{"formula": "InGaZnO4 with an amorphous structure", "case": "O atom (of a hydroxyl; neighbours Ga at 1.89 Å (which has 5 O), In at 2.08 Å (5 O); H at 1.013 Å; 1.01 Å from the defect) at interstitial H (charge +1; as a hydroxyl; nearest metals Ga at 2.5 Å, In at 2.6 Å, In at 2.7 Å, In at 2.9 Å and Ga at 2.9 Å)", "xc": "HSE06 ΔSCF on r2SCAN geometries", "remark": "a learned potential made the glass; includes a lasting rearrangement of the glass; without the cell's charged background, about 0.2 eV higher per unit of positive charge", "O 1s chemical shift in binding energy, referenced to the average of all O sites in the defect-free film [eV]": 1.01}
{"formula": "polycrystalline CsCl-type IrAl interconnect line with no liner", "case": "2:1 depth:width trench, 295 K, diffuse surface scattering, grain length = wire width", "xc": "r2SCAN + a Boltzmann-Landauer line model", "remark": "not checked against measurements; some of the line model's inputs missed their lab checks; the comparison may favor copper; the functionals differ widely on the bulk resistivity; the grain boundaries' resistance may not be converged", "resistance relative to a 1 nm-lined Cu line at a trench width of 10 nm": 8.51, "resistance relative to a 1 nm-lined Cu line at a trench width of 20 nm": 9.37, "resistance relative to a 1 nm-lined Cu line at a trench width of 50 nm": 7.91}
{"formula": "otherwise H-passivated Si(111) surface", "case": "reaction SiHCl3(g) → SiCl3* + H* (dissociative adsorption) at two neighbouring top atoms (bare Si and bare Si), lateral cell area of 1.15 nm²", "xc": "transition-state theory on r2SCAN+rVV10", "remark": "this method missed its lab check on barriers", "log10 k (s⁻¹) for barrier crossing from the adsorbed state, 800 °C": 11.6}
{"formula": "AB-type thermal ALD of Ru on Ru(0001) (A = Ru(Et)(Cp)(CO)2, B = N2H4)", "case": "doses: 10 Pa for 2 s then 100 Pa for 10 s, with 5 s purges", "xc": "a mean-field microkinetic model on RPBE//rev-vdW-DF2 (worse than guessing on published processes)", "remark": "this model missed its lab check; the model has no sink for the precursor's carbon, so any that stays limits growth", "lower limit of the ALD temperature window (scanned from 50 to 400 °C) [°C]": 350}
{"formula": "amorphous SiO2 after drying, with exposed, strained Si and a free OH coverage of 1.4 per nm²", "case": "aniline adsorbed, slab cell with a surface area of 1.45 nm²", "xc": "r2SCAN+rVV10", "remark": "one patch of a glass that a learned potential made; the slab has a lower form", "adsorption-induced dipole moment per cell, positive if its positive end points away from the surface [e Å]": 0.74, "zero-point energy (ZPE) contribution to the adsorption energy [eV]": 0.11, "entropy of adsorption in the harmonic approximation at 250 °C and 1 bar [J/(mol K)]": -197}
{"formula": "monoclinic HfO2", "sg": "P21/c", "case": "W migration by the interstitial mechanism, path: the lowest for long-range travel along one line, charge +2", "xc": "r2SCAN meta-GGA", "remark": "a change of spin could lower the barrier; a doubtful electronic state; not checked against measurements", "migration energy barrier [eV]": 2.92}
{"formula": "wurtzite AlN", "sg": "P63mc", "case": "interstitial N, charge +3, atom: Al with 5 N at 1.84 to 2.32 Å and 3 Al at 2.59 to 2.60 Å, 2.3 Å from the defect", "xc": "r2SCAN meta-GGA", "net Bader charge on Al in the ground state [e]": 2.40, "Al Bader charge variation ΔQ with respect to the perfect lattice [e]": 0.00}
{"formula": "monoclinic ZrO2", "sg": "P21/c", "case": "atom: O with 4 Zr at 2.15 to 2.27 Å", "xc": "r2SCAN ΔSCF", "remark": "such values missed their lab check", "ΔEB(O 1s) relative to the perfect-crystal O site average [eV]": 0.22}
{"formula": "gas-phase dissociative ionization e⁻ + SiMe3(iPr) → SiMe2(iPr)⁺ + CH3 + 2 e⁻", "xc": "CCSD(T)//ωB97X-D3(BJ)", "remark": "not checked against measurements", "thermochemical reaction threshold ΔE(0 K) [eV]": 10.09}
{"formula": "CH2C adsorbed on Co/Si-terminated CoSi2(110)", "xc": "r2SCAN+rVV10//rev-vdW-DF2", "remark": "the same calculation in rev-vdW-DF2 missed its lab check", "ΔEf [CH4(g)/H2(g) reference] [eV]": 2.71}
{"formula": "Si(CH3)4 + Si2H6 → SiH(CH3)3 + CH3SiH2SiH3 TS (ligand exchange, gas phase)", "case": "on the singlet surface", "xc": "ωB97X-D3(BJ)", "length of the forming Si–C bond [Å]": 2.12, "Si–C Mayer bond order (forming bond)": 0.62}
{"formula": "GaAs", "case": "Cl-on-As substitution (ClAs), charge state +2", "xc": "HSE06 hybrid DFT", "remark": "rough, as a distortion around the defect is nearly unstable", "Cl self-force constant (same in all directions) [eV/Å²]": 1.7}
{"formula": "reaction Ir(EtCp)(cod)* → Ir(EtCp)* + cod* on Ir(111) precovered with 5.0 O per nm²", "case": "1.61 nm² cell, cod: 1,5-cyclooctadiene", "xc": "harmonic transition-state theory on rev-vdW-DF2", "remark": "this method missed its lab check on clean surfaces' barriers; the barrier may be too high, as the path starts above the reactants' lowest state; DFT didn't follow the whole path; may be too fast, as any rise to the separated fragments isn't counted", "decadic logarithm of the forward rate coefficient in s⁻¹ at 200 °C": -4.8, "decadic logarithm of the forward rate coefficient in s⁻¹ at 300 °C": -1.7, "decadic logarithm of the forward rate coefficient in s⁻¹ at 400 °C": 0.5}
{"formula": "isolated niobium adatom on a two-layer pseudomorphic niobium film on the (110) surface of tungsten", "xc": "RPBE", "remark": "not checked against measurements; functionals disagree on its spin; the added element's arrangement is assumed", "ΔE_hop, easy direction [eV]": 0.171}
{"formula": "polar o-Hf0.5Zr0.5O2 with 18.8% of the cations replaced by Y and 4.69% of the O sites left vacant as compensation", "case": "zero stress, one Hf13Zr13Y6O61 special quasirandom structure (SQS)", "xc": "DFT (PBEsol)", "remark": "not checked against measurements; the polar phase is strongly distorted; a more distorted form of the stress-free polar phase is lower", "K_VRH [GPa]": 197, "shear modulus (Voigt–Reuss–Hill average) [GPa]": 85}
{"formula": "abstraction reaction InCl3 + H → InCl2 + HCl in the gas phase", "xc": "ωB97X-D3(BJ)", "activation entropy at 298 K and 1 bar relative to the separated reactants on the doublet surface [J/(mol K)]": -84.7, "change in zero-point energy on going from the free reactants to the doublet transition state [kJ/mol]": 9.1}